GaNbO4 (space group Pnc2)
functional: SevenNet-l3i5 (machine-learned potential)
K_0: 170 GPa

HgZn4Te5 (space group I-4m2)
functional: r2SCAN
ΔH_f: -0.48 eV per atom

Nb7Au (space group P4/mmm)
functional: r2SCAN
a: 6.523 angstrom
lattice parameter c: 3.365 angstrom

Mg3S2Se (space group Cc), neutral S vacancy (site 2 of 2), 48-atom cell, from the pure elements
functional: WC
remark: doubtful: it includes the strain energy of another functional's geometry
defect formation enthalpy ΔH_f: 4.14 eV

TiTaMo4 (space group Cmmm)
functional: SOGGA
DOS near E_F (about ±0.4 eV): 0.655 states/eV per atom

Nb5S2 (space group I4/mmm)
functional: HISS
DOS near E_F (about ±0.4 eV): 0.479 states/eV per atom

Bi2Te3-type In2Te3 (space group R-3m)
functional: HISS
DOS near E_F (about ±0.4 eV): 0.203 states/eV per atom

Ag5Al (space group P4/mmm), neutral point defect V_Ag (site 3 of 3), 24-atom simulation cell, Ag-rich chemical potentials
functional: optB86b-vdW
remark: doubtful: it includes the strain energy of another functional's geometry
defect formation enthalpy ΔH_f: 1.01 eV

KSn2Se4 (space group Cm)
functional: PET-MAD-S 1.6 (machine-learned potential)
average volume per atom: 33.4 Å3/atom

MnBiSe2Br (space group Pnma)
functional: r2SCAN
remark: not the ground state
largest local spin magnetic moment μ_spin: 4.564 Bohr magnetons

Ga3Al2P5 (space group C2), (100) surface, 8.6 Å film
functional: PBEsol
electron affinity: 4.05 eV

CaSn2S3 (space group I4/mmm)
functional: PBEsol
ΔH_f: -1.04 eV per atom